We ran r²SCAN on an O atom (bonded to 2 In and 1 Ga; 3.11 Å from the defect) at an O vacancy (charge +2; the missing O was bonded to 1 In, 2 Ga and 1 Zn; nearest metals Ga at 2.2 Å, Ga at 2.2 Å, In at 2.3 Å, Zn at 2.7 Å and In at 3.3 Å) in amorphous InGaZnO4 (remark: not checked against measurements; a learned potential made the glass; without the cell's charged background, about 0.2 eV higher per unit of positive charge; with the core hole its sign may differ) and found that its initial-state contribution to the O 1s binding energy shift from the average over O atoms in the defect-free film is 0.20 eV and its initial-state O 1s core-level binding energy shift relative to the same atom in the defect-free structure is 0.26 eV.